Simulation summary

Ca2 Ge4 Pd1 Pt3 (space group P-4m2, No. 115) by HSE → mean density of states in a window of roughly ±0.4 eV centred on E_F 0.354 states/eV per atom
TiHfCN (space group Pmm2), neutral Hf-on-Ti antisite (next to 4 C and 2 N), 32-atom cell by HSE → mean density of states in a window of roughly ±0.4 eV centred on E_F 0.213 states/eV per atom
La3 S8 Y5 (space group R-3m, No. 166), neutral H_i center, 32-atom simulation cell by HSE → mean density of states in a window of roughly ±0.4 eV centred on E_F 0.391 states/eV per atom
Au4 In3 Sb2 Sn3 (space group Cm, No. 8), neutral V_Sb center (site 2 of 2), 36-atom simulation cell by GGA-PBEsol → mean density of states in a window of roughly ±0.4 eV centred on E_F 0.405 states/eV per atom
Co3Ga3Ge (space group R-3m), neutral Co-on-Ga antisite, 28-atom cell by GGA-PBEsol → mean density of states in a window of roughly ±0.4 eV centred on E_F 0.717 states/eV per atom, near-E_F spin polarization -20.63 %, total magnetization of the cell 5.573 Bohr magnetons, largest on-site spin moment 1.344 Bohr magnetons
H4 Na2 Ni1 (space group I4/mmm, No. 139), Zn_Ni center, sublattice concentration 1/9 by HSE12 → mean density of states in a window of roughly ±0.4 eV centred on E_F 0.103 states/eV per atom
Ti5Se8 (space group C2/m), neutral Se vacancy (site 1 of 3), 26-atom cell by HSE12s → mean density of states in a window of roughly ±0.4 eV centred on E_F 0.339 states/eV per atom
Ga1 In4 Se2 Te3 (space group Cm, No. 8), neutral V_Te center (site 2 of 3), 30-atom simulation cell by HSE → mean density of states in a window of roughly ±0.4 eV centred on E_F 0.291 states/eV per atom
CrIrCo2 (space group Cmcm) by GGA-PBEsol → mean density of states in a window of roughly ±0.4 eV centred on E_F 1.066 states/eV per atom, near-E_F spin polarization 0.01 %, largest on-site spin moment 0.406 Bohr magnetons
Rh5 Ru1 Y6 (space group Cmmm, No. 65) by r²SCAN+SOC → mean density of states in a window of roughly ±0.4 eV centred on E_F 0.387 states/eV per atom
Al1 Ge3 Ni4 Y2 (space group P-4m2, No. 115) by N12 → mean density of states in a window of roughly ±0.4 eV centred on E_F 0.611 states/eV per atom
L12 PdCu3 (space group Pm-3m, No. 221), Sc_Pd center, sublattice concentration 1/8 by r²SCAN+SOC → mean density of states in a window of roughly ±0.4 eV centred on E_F 0.349 states/eV per atom